P on the Si site paired with P on the Si site in beta-Si3N4 (defect charge of 0) was studied in r2SCAN, where its Q_N (Bader, single atom at r = 1.5 Å from the defect centre) equals -2.13 e, its average net Bader charge of 2 nitrogen atoms at a distance of 1.8 Å from the defect centre equals -2.19 e, its Q_N (Bader, single atom at r = 2.3 Å from the defect centre) equals -2.23 e, its Q_N (Bader, single atom at r = 2.6 Å from the defect centre) equals -2.24 e, its average net Bader charge of 3 silicon atoms at a distance of 2.9 Å from the defect centre equals 3.08 e and its average net Bader charge of 2 silicon atoms at a distance of 3.1 Å from the defect centre equals 3.08 e.